Calculations on ordered CuIn0.5Ga0.5O2 (P-3m1, No. 164) with PBEsol (remark: without LO-TO splitting) yield a highest zone-center phonon frequency of 731 cm⁻¹.

With SevenNet-l3i5 (machine-learned potential), we obtain for ordered Ga0.6Al0.4P0.2As0.8 (R3m, No. 160) (remark: without LO-TO splitting) a highest zone-center phonon frequency of 412 cm⁻¹.

Calculations on Ir2GeSi (P21) with SevenNet-l3i5 (machine-learned potential) (remark: without LO-TO splitting) yield a highest zone-center phonon frequency of 464 cm⁻¹.

With PET-OMAD-S+D3(BJ) (machine-learned potential), we obtain for AlAsIn2P2 (P3m1, No. 156) (remark: without LO-TO splitting) a highest zone-center phonon frequency of 385 cm⁻¹.

Calculations on GaO3Sc (C2/m, No. 12) with MACE-MPA-0+D3(BJ) (machine-learned potential) (remark: without LO-TO splitting) yield a highest zone-center phonon frequency of 700 cm⁻¹.

With SevenNet-0 (machine-learned potential), we obtain for ordered Ga0.6Al0.4As0.2Sb0.8 (Cm, No. 8) (remark: without LO-TO splitting) a highest zone-center phonon frequency of 294 cm⁻¹.

Calculations on FeCo4 (I4/mmm) with PBE (remark: without LO-TO splitting) yield a highest zone-center phonon frequency of 284 cm⁻¹.

With PBEsol, we obtain for BaSnO2 (P21/c) (remark: without LO-TO splitting) a highest zone-center phonon frequency of 581 cm⁻¹.

Calculations on Al5GaN6 (P31m, No. 157) with MACE-MPA-0 (machine-learned potential) (remark: without LO-TO splitting) yield a highest zone-center phonon frequency of 717 cm⁻¹.

With PBEsol, we obtain for CdHgTe3Zn (P3m1, No. 156) (remark: without LO-TO splitting) a highest zone-center phonon frequency of 181 cm⁻¹.

Calculations on Hf3N6TiZr2 (C2/m, No. 12) with MACE-MPA-0 (machine-learned potential) (remark: without LO-TO splitting) yield a highest zone-center phonon frequency of 515 cm⁻¹.

Calculations on Mg3Sn (P63/mmc, No. 194) with MACE-MPA-0 (machine-learned potential) (remark: without LO-TO splitting) yield a highest zone-center phonon frequency of 215 cm⁻¹.

Calculations on BaFNSr (R3m, No. 160) with SevenNet-l3i5 (machine-learned potential) (remark: without LO-TO splitting) yield a highest zone-center phonon frequency of 390 cm⁻¹.

Calculations on Se2SnZn (R3m, No. 160) with PBE+D3(BJ) (remark: without LO-TO splitting) yield a highest zone-center phonon frequency of 241 cm⁻¹.

Calculations on ordered SnS0.5Se1.5 (Cm, No. 8) with PET-OMat-S+D3(BJ) (machine-learned potential) (remark: without LO-TO splitting) yield a highest zone-center phonon frequency of 286 cm⁻¹.

With MACE-MPA-0+D3(BJ) (machine-learned potential), we obtain for ordered BiSbSe1.5Te1.5 (Cm, No. 8) (remark: without LO-TO splitting) a highest zone-center phonon frequency of 179 cm⁻¹.

Calculations on ZnGe2SiTe2 (R3m) with LDA (remark: without LO-TO splitting) yield a highest zone-center phonon frequency of 385 cm⁻¹.

With PBE, we obtain for CuSn4 (Ccce, No. 68) (remark: without LO-TO splitting) a highest zone-center phonon frequency of 146 cm⁻¹.

Calculations on C2CrMo3N2 (P-6m2, No. 187) with SevenNet-l3i5 (machine-learned potential) (remark: without LO-TO splitting) yield a highest zone-center phonon frequency of 753 cm⁻¹.

With PBEsol, we obtain for C2MoSi (P63mc, No. 186) (remark: without LO-TO splitting) a highest zone-center phonon frequency of 779 cm⁻¹.

Calculations on Ag2Mg (Immm, No. 71) with PET-OMAD-S (machine-learned potential) (remark: without LO-TO splitting) yield a highest zone-center phonon frequency of 231 cm⁻¹.

With MACE-MPA-0 (machine-learned potential), we obtain for CN3Nb2Ta2 (C2/m, No. 12) (remark: without LO-TO splitting) a highest zone-center phonon frequency of 655 cm⁻¹.

Calculations on ordered NiGe0.5Si0.5 (Pmm2, No. 25) with PBEsol (remark: without LO-TO splitting) yield a highest zone-center phonon frequency of 366 cm⁻¹.

Calculations on CoFeTe2 (Imm2, No. 44) with SevenNet-l3i5 (machine-learned potential) (remark: without LO-TO splitting) yield a highest zone-center phonon frequency of 227 cm⁻¹.